Formula	Space group	Functional	Result
ordered In0.25Al0.75Sb	P-43m	r²SCAN, on the structure from HSEsol	high-frequency dielectric constant calculated with r2SCAN 10.84
AgCr2Te4	Fd-3m	Meep, on r²SCAN	polarization extinction ratio (PER) of the wire grid at 193 nm 20.0 dB; wire-grid polarizer transmittance at 193 nm 27 %